First-principles data

[r²SCAN+U] Cs2NiSF6 (I4/mmm): formation energy = -2.19 eV/atom
[r2SCAN meta-GGA] La2SnSi2 (P4/mbm): formation energy = -0.76 eV/atom
[r²SCAN+U] Ba2FeZrO6 (Fm-3m): formation energy = -2.90 eV/atom
[r²SCAN+U] CuNiCoO4 (Imma): formation energy = -1.03 eV/atom
[r2SCAN meta-GGA] LuCu6O8I (Fm-3m): formation energy = -1.23 eV/atom
[r2SCAN meta-GGA] Ho4Rh7Ge6 (Im-3m): formation energy = -1.03 eV/atom
[r²SCAN+U+rVV10] Pb2VBr6 (R-3): formation energy = -1.06 eV/atom
[r²SCAN+U] Ca2ZrVO6 (C2/m): formation energy = -3.27 eV/atom
[r2SCAN meta-GGA] SrZn3Al (I4mm): formation energy = -0.25 eV/atom
[r2SCAN meta-GGA] CaCuIn6 (P4/mmm): formation energy = -0.20 eV/atom
[r2SCAN meta-GGA] Ta2BSb (P63/mmc): formation energy = -0.45 eV/atom
[r2SCAN meta-GGA] Hf2Bi (C2/m): formation energy = -0.21 eV/atom